Calculated properties

interstitial H near the interface of HfO2/SiO2 on Si(110), 0.6 Å into the Si from interface 1, the upper (110) face of Si against SiO2, bonded to 1 Si at charge +1, bonded to 1 Si at charge -1 / HSE06 hybrid DFT (remark: one site in one model; one charge is only metastable; this method missed its lab check; includes rebonding) / vertical transition level relative to the Si valence band maximum, q = 0 → +1 0.76 eV / energy gained by relaxing the defect in charge state +1 from the geometry of charge state 0 0.53 eV / ΔQ (+1/0) 9.0 amu^½ Å
V_Si near the Si₃N₄/Si(111) interface, 0.7 Å into Si from interface 1, site bonded to 1 N and 3 Si / HSE06 hybrid DFT (remark: one site in one model; a nearby site is lower; a lower state of another sort isn't counted; the defect moves or rebonds away from this site; includes a wider rearrangement of the stack; this method missed its lab check; includes rebonding) / vertical transition level relative to the Si valence band maximum, q = +1 → 0 1.22 eV / energy gained by relaxing the defect in charge state 0 from the geometry of charge state +1 0.72 eV / ΔQ (+1/0) 11.4 amu^½ Å
near-interface Si vacancy, ZrO₂/SiO₂ on (001) Si, Si region, 1.7 Å from its upper (001) boundary with SiO₂ (interface no. 1), 4 Si in the site's first coordination shell / HSE06 hybrid DFT (remark: one site in one model; one charge is only metastable; a nearby site is lower; a lower state of another sort isn't counted; the defect moves or rebonds away from this site; includes a wider rearrangement of the stack; this method missed its lab check) / vertical transition level relative to the Si valence band maximum, q = +2 → +1 0.19 eV / energy gained by relaxing the defect in charge state +1 from the geometry of charge state +2 0.21 eV / ΔQ (+2/+1) 2.3 amu^½ Å